Computed values

| formula | space group | case | functional | result |
|---|---|---|---|---|
| ScSb₃Se₃Te₃ | No. 8 | at 2 GPa | PBE | lattice parameter a 14.08 angstrom; lattice parameter b 4.007 angstrom; c 10.24 angstrom; theoretical density 5.925 g/cm^3; average distance from each atom to its closest neighbor 2.762 angstrom; shortest Sb nearest-neighbour distance 2.729 angstrom |
| W₃Ag | No. 10 | (010) biaxial strain, ε = +1% | PBE | lattice parameter a 5.407 angstrom; lattice parameter b 4.460 angstrom; c 5.662 angstrom; theoretical density 16.47 g/cm^3; average distance from each atom to its closest neighbor 2.704 angstrom; shortest W nearest-neighbour distance 2.626 angstrom |